H on Se's site in orthorhombic Sb2Se3 (space group Pnma) (on the 4c site with 3 Sb neighbours at a mean 2.87 Å) was studied in DFT-HSE06, where its distance between H and its nearest neighbor Sb in the +1 charge state equals 1.75 Å, its off-centre displacement of the H atom at charge +1 equals 0.90 Å, its distance between H and its nearest neighbor Sb in the -1 charge state equals 1.73 Å and its off-centre displacement of the H atom at charge -1 equals 1.21 Å.